Calculated properties

Within rVV10, SrSnS2 in Pmc21 is found to have a transverse elastic wave velocity in the polycrystal of 2.333 km/s and a Θ_D (elastic) of 257.6 K.
Within PET-OMat-S (machine-learned potential), Ni₁₀SnSb in C2/m is found to have a transverse elastic wave velocity in the polycrystal of 2.621 km/s and a Θ_D (elastic) of 381.0 K.